First-principles data

When Co with Sn in solid solution (400 K) is calculated with DFT (r2SCAN), the Gibbs free energy of grain boundary segregation is -0.785 eV, the GB segregation energy at the energetically preferred site is -1.086 eV and the excess volume per solute atom is 8.879 Å³.

When Im-3m Nb(110) on Fm-3m Al(110) is calculated with r²SCAN+rVV10, the ideal work of separation (W_sep) is 3.62 J m⁻², the shortest distance across the interface is 2.70 Å and the V_CPD is 0.55 eV.

We ran r²SCAN with HSE06 band edges on Ir3Re/a-Al2O3 (remark: a learned potential made the glass; doubtful) and found that its p-type Schottky barrier is 3.511 eV.

We ran r²SCAN+rVV10 with HSE06 band edges on the Ge4As2Te7 (0001) [R-3m]/LaAlO3 (0001) [R-3c] interface and found that its valence band offset (Ge4As2Te7 relative to LaAlO3) is 2.91 eV.

We ran r²SCAN+rVV10 on CoSi (100) [P2_13] grown on HfIr3 (100) [Pm-3m] and found that its ideal work of separation (W_sep) is 4.70 J m⁻², its shortest distance across the interface is 2.25 Å and its V_CPD is -0.53 eV.

When P63/mmc VP(10-10) on P63/mmc NbSe2(0001) is calculated with r²SCAN+rVV10, the ideal work of separation (W_sep) is 0.59 J m⁻², the shortest distance across the interface is 2.58 Å and the V_CPD is -0.86 eV.

We ran HSE06+SOC on the junction between Ga0.5625In0.4375As and In0.0625Al0.9375As0.4375Sb0.5625 on InP(001) and found that its conduction band offset (In0.0625Al0.9375As0.4375Sb0.5625 relative to Ga0.5625In0.4375As) is 0.904 eV, its valence band offset (Ga0.5625In0.4375As relative to In0.0625Al0.9375As0.4375Sb0.5625) is -0.064 eV, its calculated E_g(Ga0.5625In0.4375As) is 0.627 eV and its calculated E_g(In0.0625Al0.9375As0.4375Sb0.5625) is 1.467 eV.

When a NbSb2 (10-1) [C2/m] contact on Bi2MgO6 (101) [P4_2/mnm] is calculated with r²SCAN+rVV10 with HSE06 band edges (remark: this method failed a lab check: a barrier's change between two metals on one substrate), the n-type Schottky barrier is -0.88 eV and the p-type Schottky barrier is 1.95 eV.